Simulation summary

Fe3Pt2Ni5 (P4/mmm) by AM05 → density of states N(E) averaged over approximately E_F ± 0.4 eV 1.151 states/eV per atom, DOS spin polarization near E_F -38.51 %, highest spin magnetic moment among all atomic sites 2.687 μ_B